Simulation summary

- monoclinic SnBePb2Te4 [P2/m]: r²SCAN mean bond length between the Be site and its 6 nearest neighbours 2.888 Å